Simulation summary

compound	system	functional	remark	solution energy (from the free gas, negative if bound) [eV]
amorphous SiOCN with 11% H (modelled as Si40O40N18C10H14)	one Ar atom, at one cell's lowest site, centred 2.78 Å from the nearest atom of the undisturbed glass, closest contact Ar to H 2.78 Å	r2SCAN on r2SCAN+rVV10 geometries	not checked against measurements; the glass is a bond-switching model	-0.08